First-principles data

Compound	Space group	Functional	Result
ordered Cd0.5Zn0.5Te	P3m1, no. 156	rVV10	atomic volume 34.0 Å3/atom
LaZrCo2Si2	P-3m1, no. 164	PBEsol+DMFT	largest lasting magnetic moment of any d shell in the paramagnetic regime 0.256 Bohr magnetons; max. d-shell μ_inst 1.444 Bohr magnetons; QP mass enhancement 1.330